compound; system; method; remark; most stable defect charge state with the Fermi energy at the top of the germanium valence band [e]; stable defect charge at the n-type limit of the Ge gap (EF = E_CBM) [e]
Ge-centred dangling bond with O₂Ge back-bonds near the interface of GeO2 on Ge(001), model #2; 1.2 Å into the a-GeO2 from interface 1; TASK; "one site in one model; shallow levels aren't counted"; 1; -1